According to r2SCAN+rVV10, a surface Ru atom (bonded to H and 9 Ru, and to O of the adsorbate; level with the adsorbate-free surface's top heavy atom) beside reacted O3 (split into H2O2 (with H2 from the slab, on Ru) and O (on Ru)) on Ru(0001), with a full layer of H in fcc hollows (coverage 0.99 per nm²) (remark: other products may be lower) has a Ru-H bond distance of 1.88 angstrom, a shortest Ru-Ru bond distance of 2.59 angstrom, a longest Ru–Ru bond length of 2.74 angstrom and a r(Ru_surf–O_ads) of 2.03 angstrom.
According to r2SCAN+rVV10, a surface Ru atom (bonded to H, 6 Al and 4 Ru; 0.1 Å above the adsorbate-free surface's top heavy atom) beside reacted EtSH (split into C2H5S (on Ru) and H (on Ru)) on clean (110)-oriented RuAl surface (coverage 1.00 per nm²) (remark: other products may be lower) has a Ru-H bond distance of 1.84 angstrom, a shortest Ru–Al bond length of 2.57 angstrom, a longest Ru–Al bond of 2.62 angstrom, a shortest Ru-Ru bond distance of 2.96 angstrom and a longest Ru–Ru bond length of 3.04 angstrom.